Simulation summary

Within HSE, the point defect Cl<sub>O</sub> in corundum-type V<sub>2</sub>O<sub>3</sub> (site fraction 1/24) is found to have a M<sub>tot</sub> per cell of 33 μB and a maximum local spin moment of 1.730 μB. Within r²SCAN, Zr substituting for Ba in BaSi2 (space group P4332) (1 in 8) is found to have a M<sub>tot</sub> per cell of 2.002 μB and a maximum local spin moment of 0.858 μB.